DFT results

We ran PBEsol ΔSCF on r2SCAN+rVV10 geometries on an N atom (bonded to 2 C and Mo, and to Ru of the surface; one of 3 alike) of intact adsorbed Mo(NMe2)4 on bare Ru(0001) (coverage 0.99 per nm²) (remark: its lab check passed, but had no case like this) and found that its core-level N 1s binding energy (from the Fermi level, calibrated to one measured line) is 399.15 eV.
When an N atom (in C10H28N5Ta; bonded to 2 C and Ta; N-C 1.45 to 1.46 Å, N-Ta 2.01 Å; one of 3 alike) of reacted Ta(NMe2)5 (split into C10H28N5Ta (on Ir and O) and 2 × H (on Ir)) on Ir(111), with a quarter layer of O in fcc hollows (2×2) (coverage 0.98 per nm²) is calculated with RPBE ΔSCF on r2SCAN+rVV10 geometries (remark: its lab check passed, but had no case like this; other products may be lower), the core-level N 1s binding energy (from the Fermi level, calibrated to one measured line) is 397.82 eV.
When an N atom (bonded to 2 C and Hf, and to Ru of the surface; one of 2 alike) of intact adsorbed HfCp(NMe2)3 on pristine RuAl(110) (coverage 1.00 per nm²) is calculated with r2SCAN ΔSCF on r2SCAN+rVV10 geometries (remark: its lab check passed, but had no case like this; partly dissociated, with a bond stretched by over 18%; at best metastable, as a reacted form is lower), the core-level N 1s binding energy (from the Fermi level, calibrated to one measured line) is 398.52 eV.
We ran PBEsol ΔSCF on r2SCAN+rVV10 geometries on an N atom (in C3H9AlNO; bonded to 2 H and Al) of the adsorbed product of the step N-AlMe(OiPr)* + NH3 → N-Al(NH2)(OiPr)* + CH4 (earlier: AlMe2(OiPr) monomer binds at N-H and loses Me as CH4) on β-Si3N4(0001) surface with 6.0 NH2 and 6.0 NH groups per nm² (coverage 0.67 per nm²) (remark: its lab check passed, but had no case like this; the product may have lower forms) and found that its core-level N 1s binding energy (from the vacuum level of the adsorbate-free surface, calibrated to one measured line) is 401.54 eV and its core-level N 1s binding-energy shift (relative to the substrate's own line) is 0.99 eV.
When an N atom (in a molecule with no bond to the surface; bonded to 2 H and C; accepting an H bond from O) of intact adsorbed (3-aminopropyl)triethoxysilane on a-SiO2 (4.1 OH/nm²) (coverage 0.69 per nm²) is calculated with PBEsol ΔSCF on r2SCAN+rVV10 geometries (remark: its lab check passed, but had no case like this; one small patch, and a learned potential made the glass; the surface is metastable, as it has a lower form), the core-level N 1s binding energy (from the vacuum level of the adsorbate-free surface, calibrated to one measured line) is 405.05 eV.
We ran r2SCAN ΔSCF on r2SCAN+rVV10 geometries on an N atom (in C10H24MoN3; bonded to 2 C and Mo, and to Hf of the surface) of the adsorbed product of the step O-H* + Mo(NtBu)2(NMe2)2 → O-Mo(NtBu)2(NMe2)* + HNMe2 on OH-terminated m-HfO2(-111) (terminal OH: 2.3 nm⁻², bridging OH: 2.3 nm⁻²) (coverage 0.76 per nm²) (remark: its lab check passed, but had no case like this; the product may have lower forms) and found that its core-level N 1s binding energy (from the vacuum level of the adsorbate-free surface, calibrated to one measured line) is 403.30 eV.
When a surface N atom (bonded to 2 H and Al, and to B of the adsorbate; donating 2 H bonds to N; 0.1 Å above the adsorbate-free surface's top heavy atom) beside intact adsorbed BF3 on NH2/NH3-terminated AlN(0001) (3:1, one adsorbate on each top Al atom) (coverage 1.00 per nm²) is calculated with r2SCAN ΔSCF on r2SCAN+rVV10 geometries (remark: its lab check passed, but had no case like this; the slab has an unscreened polarization field; the slab's own field lowers the top's lines by roughly 0.55 eV against the substrate's), the core-level N 1s binding energy (from the vacuum level of the adsorbate-free surface, calibrated to one measured line) is 402.52 eV, the core-level N 1s binding-energy shift (relative to the substrate's own line) is 1.82 eV and the initial-state part of the N 1s shift (relative to the substrate's own line) is 0.83 eV.
When an N atom (in C2H6N; bonded to 2 C, and to 2 Rh of the surface) of reacted Sn(NMe2)4 (split into C6H18N3Sn (on Rh) and C2H6N (on Rh)) on pristine Rh(111) (coverage 1.01 per nm²) is calculated with PBEsol ΔSCF on r2SCAN+rVV10 geometries (remark: its lab check passed, but had no case like this; other products may be lower), the core-level N 1s binding energy (from the Fermi level, calibrated to one measured line) is 398.67 eV.